Computed values

At the HISS level, interstitial H near SiO<sub>2</sub> on the (0001)/(000-1) faces of 4H-SiC, model 3 (2.3 Å into the 4H-SiC from interface 2, the C face, (000-1), of 4H-SiC against SiO2, bonded to 1 C at charge +1, bonded to 3 Si at charge -1, Fermi level at the VBM of 4H-SiC, against H2 molecules) (remark: one site in one model; not checked against measurements) shows a defect formation energy in charge state +1 of -0.17 eV and a defect formation energy in charge state 0 of 2.85 eV.

According to optB88-vdW//rev-vdW-DF2, adsorbed CHC(CF<sub>3</sub>)O on Rh(100) (remark: the same calculation in rev-vdW-DF2 missed its lab check) has an E<sub>f</sub> (vs. CH<sub>4</sub>(g), H<sub>2</sub>O(g), HF(g), H<sub>2</sub>(g)) of 4.08 eV.

According to RPBE//rev-vdW-DF2, adsorbed IrF on Ir(100) (remark: the same calculation in rev-vdW-DF2 missed its lab check) has a ΔE<sub>f</sub> (vs. Ir(s), HF(g), H<sub>2</sub>(g)) of -0.20 eV.